pristine InP (110) facet, surface In atom (bonded to 3 P, and to S of the adsorbate; 0.4 Å below the adsorbate-free surface's top heavy atom) beside intact adsorbed EtSH, coverage 0.68 × 10¹⁴ cm⁻² by r²SCAN ΔSCF on r²SCAN+rVV10 geometries (remark: its lab check passed, but had no case like this) → In 3d5/2 relative binding energy (substrate line set to zero) 0.08 eV, In 3d5/2 core-level shift excluding final-state screening, relative to the same line of the substrate -0.10 eV, final-state component of the In 3d5/2 CLS (referenced to the substrate line) 0.18 eV